Calculated properties

compound; space group; method; electron density-of-states effective mass [m₀]; effective DOS N_c (T = 300 K) [cm^-3]; energy separation to the next conduction band [eV]; m_h* [m₀]; hole DOS mass m_dh [m₀]; valence-band effective DOS at room temperature [cm^-3]
Sb7O5F11; C2; DFT-r2SCAN; 3.6; 1.7e+20; 0.34; 11; 12; 1e+21